- single Co adatom on one pseudomorphic layer of Ni grown on Cu(100): PBEsol (remark: the added element's arrangement is assumed) distance to the closest Ni atom at the transition state for the easiest surface hop 2.12 Å, zTS − z_top(clean) for the lowest-barrier hop 1.44 Å, Bader charge at the transition state of the lowest-barrier hop 0.19 e, absolute Hirshfeld spin moment of the adatom at the saddle point of the easiest hop 2.16 μ_B
- Ni adatom on Ni(111), ε_biax = −1.5%: RPBE distance to the closest Ni atom at the transition state for the easiest surface hop 2.27 Å, zTS − z_top(clean) for the lowest-barrier hop 1.81 Å, Bader charge at the transition state of the lowest-barrier hop 0.09 e, absolute Hirshfeld spin moment of the adatom at the saddle point of the easiest hop 0.89 μ_B